{"compound": "V4WIr5", "space_group": "P4/mmm", "method": "r2SCAN", "⟨V_Bader⟩(V) [Å³]": 9.1, "⟨V_Bader⟩(W) [Å³]": 13.0, "⟨V_Bader⟩(Ir) [Å³]": 18.0}
{"compound": "C-type vanadium(III) metaphosphate", "space_group": "Cc", "method": "r2SCAN+U", "bulk modulus divided by modulus of rigidity": 1.18, "P-wave velocity VP [km s⁻¹]": 6.34, "vt [km s⁻¹]": 4.00, "mean sound speed [km s⁻¹]": 4.40, "Debye temperature [K]": 568, "amorphous limit of the lattice thermal conductivity [W/m-K]": 1.5}
{"compound": "orthorhombic CoTl3Br6", "space_group": "Cmc2_1", "method": "r2SCAN+U+rVV10", "formation energy from the elements [eV/atom]": -0.71}
{"compound": "CaMg3Zn", "space_group": "P21/m", "method": "r2SCAN", "bare intraband plasma frequency ħω_p [eV]": 4.89, "minimum unscreened plasma energy over polarizations [eV]": 4.05, "lowest volume plasmon energy Ep [eV]": 10.87, "plasmonic quality factor −ε1/ε2 at 633 nm": 1.1, "total solar absorptance of an opaque surface [%]": 22, "visible light transmittance of a 10 nm film [%]": 27}